Computed values

Task: estimate the r2SCAN result for a (11-20)-oriented surface of Ca3As2 (calcium arsenide) (space group R-3c).
Answer: surface energy 0.8 J/m²

Task: estimate the r2SCAN+rVV10 result for KZn(HPO4)(H2PO4)·H2O (space group P-1).
Answer: density 2.68 g/cm³, energy above competing phases 2 meV/atom and cohesive energy 4.45 eV/atom

Q: What does r2SCAN+U give for TiV3O9 (space group P2_1/c) (remark: the magnetic order is undecided)?
A: The largest atomic moment is 0.69 μB, the magnetisation is 0.07 T and the lead of parallel spins over the best other order is 0.0 meV per magnetic atom.

Q: What does r2SCAN give for the (10-10) Ra4ZrO6 surface (space group R-3c)?
A: The surface energy is 0.7 J/m².

Q: What does HSE06 give for Pb15NiS48 (space group P1)?
A: The calculated band gap is 1.1 eV.

Task: estimate the r2SCAN result for the (001) surface of NdFe5Ga7 (space group Imm2).
Answer: adsorption energy of F by r2SCAN -1.427 eV

Task: estimate the r2SCAN result for Al7V24BO72 (space group P-1).
Answer: net magnetic moment 0.0 μB per atom

Task: estimate the r2SCAN result for neutral V_{O} in BaRu6O12 (space group P4/n) (O-rich limit).
Answer: formation energy 3.2 eV

Q: What does r2SCAN+rVV10 give for Ag16Hg8CoSn7Se8S24 (space group Cm)?
A: The density is 5.92 g/cm³, the energy above competing phases is 50 meV/atom, the cohesive energy is 3.10 eV/atom and the states at Fermi level is 0.15 per eV per atom.

Task: estimate the r2SCAN result for the (10-11) titanium tin carbide MAX phase surface.
Answer: surface energy 1.8 J/m²

Task: estimate the r2SCAN result for the (110) NbOsSi surface (space group Pnma).
Answer: work function 4.4 eV

Task: estimate the r2SCAN+rVV10 result for Ag16Sn7WTe8S16 (space group Fmm2).
Answer: formation energy -0.2 eV per atom